Simulation summary

CdI₃ [C2], (100)-plane biaxial strain: +0.8% by r2SCAN+rVV10 => median optical excitation energy 5.320 eV